Simulation summary

## Sc₈Se₇S₅ (No. 5)
r²SCAN results
hole mass (harmonic mean over directions): 0.395 m_e
shear modulus (Hill average): 37.80 GPa
Young's modulus (Hill average): 92.42 GPa
highest zone-centre vibration of the computed cell: 332.4 cm⁻¹
energy of mixing from Sc2S3 and Sc2Se3 in the Fddd structure: 7.959 meV/atom
Poisson's ratio (Hill average): 0.223

## CsYSe₂ (No. 166)
LAK results
hole mass (harmonic mean over directions): 0.529 m_e

## SrZnNBr (No. 166)
GGA-PBEsol results
remark: doubtful
hole mass (harmonic mean over directions): 3.058 m_e

## Ag₂SiTe₃ (No. 36)
GGA-PBEsol results
hole mass (harmonic mean over directions): 0.461 m_e
shear modulus (Hill average): 15.58 GPa
Young's modulus (Hill average): 42.29 GPa
Poisson's ratio (Hill average): 0.357
longitudinal speed of sound in a polycrystal: 3.449 km/s

## GaSbO₄ (gallium antimonate) (No. 12)
optB88-vdW results
remark: doubtful
hole mass (harmonic mean over directions): 5.976 m_e

## Pb₄CdTe₅ (No. 139)
BLYP results
remark: doubtful: the gap is so narrow that the bands may be inverted
hole mass (harmonic mean over directions): 0.208 m_e

## InGa₅AlSb₇ (No. 160)
r²SCAN results
remark: doubtful: the gap is so narrow that the bands may be inverted
hole mass (harmonic mean over directions): 0.076 m_e

## CsKCdS2 (P3m1)
GGA-PBEsol results
hole mass (harmonic mean over directions): 2.094 m_e

## Ca₂SrSn₂O₇ (No. 139)
AM05 results
hole mass (harmonic mean over directions): 1.176 m_e

## Cs₅AuS₂Se (No. 123)
r²SCAN results
hole mass (harmonic mean over directions): 1.386 m_e
highest zone-centre vibration of the computed cell: 365.9 cm⁻¹

## Sr4AsSe2I (P2/m)
TASK results
hole mass (harmonic mean over directions): 0.659 m_e

## Zn₅CdS₂Se₄ (No. 1)
r²SCAN results
hole mass (harmonic mean over directions): 0.316 m_e

## Na₂TlNbO₄ (No. 121)
DFT-LDA results
hole mass (harmonic mean over directions): 1.892 m_e
elastic constant C11: 109.3 GPa
elastic constant C12: 37.05 GPa
elastic constant C13: 39.32 GPa
elastic constant C33: 55.44 GPa

## BaCd₂O₃ (No. 71)
AM05 results
remark: doubtful
hole mass (harmonic mean over directions): 0.853 m_e

## CsNa₂LaI₆ (No. 146)
r²SCAN results
remark: doubtful
hole mass (harmonic mean over directions): 1.860 m_e

## In₂AlP₂N (No. 8)
mBJ results
remark: doubtful
hole mass (harmonic mean over directions): 0.626 m_e

## SnPbSi₂O₈ (No. 65)
GGA-PBEsol results
hole mass (harmonic mean over directions): 1.430 m_e
shear modulus (Hill average): 106.9 GPa
Young's modulus (Hill average): 276.5 GPa
Poisson's ratio (Hill average): 0.293
longitudinal speed of sound in a polycrystal: 7.316 km/s

## CsLaTl₂I₆ (No. 146)
MS1 results
hole mass (harmonic mean over directions): 0.982 m_e

## RbCdIrBr₅Cl (No. 1)
GGA-PBEsol results
remark: doubtful
hole mass (harmonic mean over directions): 2.260 m_e

## Lu₃InO₄F₄ (No. 1)
WC results
remark: doubtful
hole mass (harmonic mean over directions): 1.735 m_e

## Sr2BiTaO6 (Fm-3m)
r²SCAN results
hole mass (harmonic mean over directions): 0.350 m_e

## LiLuC₂O₆ (No. 148)
r²SCAN results
hole mass (harmonic mean over directions): 2.236 m_e

## Li₃AsSe₃S (No. 8)
rev-vdW-DF2 results
hole mass (harmonic mean over directions): 1.014 m_e

## BeZn₄SeTe₄ (No. 44)
r²SCAN results
hole mass (harmonic mean over directions): 0.270 m_e

## BiSb₃S₄Br₄ (No. 1)
rVV10 results
hole mass (harmonic mean over directions): 0.969 m_e
shear modulus (Hill average): 11.20 GPa
Young's modulus (Hill average): 29.19 GPa
highest zone-centre vibration of the computed cell: 292.9 cm⁻¹
energy of mixing from SbSBr and BiSBr in the C2/m structure: -2.619 meV/atom
Poisson's ratio (Hill average): 0.303

## Mg₂BN₂I (No. 15)
SCAN+rVV10 results
hole mass (harmonic mean over directions): 1.320 m_e

## ZnAlBiTe (R3m)
GGA-PBEsol results
remark: doubtful: the gap is so narrow that the bands may be inverted
hole mass (harmonic mean over directions): 0.047 m_e

## BeHg₂Se₂Te (No. 44)
r²SCAN results
hole mass (harmonic mean over directions): 0.110 m_e
shear modulus (Hill average): 20.66 GPa
Young's modulus (Hill average): 54.79 GPa
Poisson's ratio (Hill average): 0.326
longitudinal speed of sound in a polycrystal: 3.330 km/s

## Al₃P₂As (No. 119)
r²SCAN+D4 results
hole mass (harmonic mean over directions): 0.335 m_e

## Sc2Ga3AlN6 (Cmmm)
r²SCAN results
hole mass (harmonic mean over directions): 0.408 m_e

## Mg3CdZn2S6 (P3m1)
r²SCAN results
hole mass (harmonic mean over directions): 0.668 m_e

## Y₂ScInN₄ (No. 25)
AK13 results
remark: doubtful
hole mass (harmonic mean over directions): 0.481 m_e